Computed values

formula; symmetry; theory; main component V_zz of the EFG tensor at Fr [×10²¹ V/m²]; EFG asymmetry parameter η at the Fr site; main component V_zz of the EFG tensor at Mo [×10²¹ V/m²]; EFG asymmetry parameter η at the Mo site; absolute value of eQV_zz/h at the molybdenum nucleus [MHz]; highest-frequency Mo NQR line [MHz]
FrMoCl6; C2/c; r2SCAN+U+rVV10; -5.80; 0.01; 14.2; 0.55; 7.54; 2.15